Simulation summary

The (121) surface of Cu4Tm3Si4 (space group Immm) was studied in r²SCAN, where its r²SCAN adsorption energy E_ads of molecularly adsorbed NH3 equals -1.21 eV.